## Si dangling bond back-bonded to two C and one O near the SiO₂/3C-SiC(001) interface, 0.8 Å into the 3C-SiC from interface 1, total charge +1, reaction: Si-H + H in a bond of the channel → bare Si + H2
HISS results
remark: one path at one site in one model; the bonds that change differ from those named; an end point may not be fully relaxed; more than one step, with one saddle converged; the same calculation in HSE06 missed its lab check
energy of the transition state relative to the neutral dangling bond alone, H2 in the gas and a hole at the valence edge of 3C-SiC: -0.61 eV